ordered Cd0.6Hg0.2Zn0.2S in R3m was studied in r2SCAN, where its volume equals 24.4 Å³ per atom. ordered GaSb0.5As0.5 in Cm (Cm ordering, 54% unlike pairs) was studied in PBEsol, where its volume equals 25.5 Å³ per atom. Within r2SCAN+rVV10+SOC, Ge6H18F2N2Pd in C2/m is found to have a volume of 11.9 Å³ per atom. Within r2SCAN, CdSc2CSn in P4/mmm is found to have a volume of 18.8 Å³ per atom.